According to PBE, hexagonal Laves phase TaCr₂ has a G of 87 GPa and an elastic modulus (E) of 233 GPa.
At the r²SCAN level, Ir2S3 [R-3c] shows a G of 97.6 GPa and an elastic modulus (E) of 248 GPa.
At the r²SCAN level, tetragonal NbIr intermetallic [P4/mmm] shows a G of 109 GPa and an elastic modulus (E) of 290 GPa. When it is measured, the Young's modulus is 268 GPa (L1_0).
At the r²SCAN level, rhombohedral Ba₃Lu₄O₉ (barium lutetium oxide) [R32] shows a G of 58 GPa and an elastic modulus (E) of 150 GPa.
At the r²SCAN level, hexagonal IrB₂ (iridium boride) [P6₃/mmc] shows a G of 108 GPa and an elastic modulus (E) of 289 GPa.
According to r²SCAN, hexagonal WP (tungsten phosphide) [P6̄m2] (NM calculation) has a G of 156 GPa and an elastic modulus (E) of 388 GPa.
According to r²SCAN, monoclinic BaLaCuGaO₅ [Cc] has a G of 49 GPa and an elastic modulus (E) of 128 GPa.
According to r²SCAN+rVV10, TlSe-type InGaTe2 [I4/mcm] has a G of 17 GPa and an elastic modulus (E) of 41 GPa.
According to r²SCAN, tetragonal Os₂VAl intermetallic [P4/mmm] has a G of 160 GPa and an elastic modulus (E) of 405 GPa.
According to r²SCAN+rVV10, tetragonal RbCaBi intermetallic [P4/nmm] has a G of 9.5 GPa and an elastic modulus (E) of 24.4 GPa.
At the r²SCAN+rVV10 level, tetragonal K₂HgSnPo₄ [I4̄2m] shows a G of 11 GPa and an elastic modulus (E) of 27.8 GPa.
At the r²SCAN level, tetragonal CaCuZn₂Al₄ intermetallic [P4/mmm] shows a G of 51 GPa and an elastic modulus (E) of 126 GPa.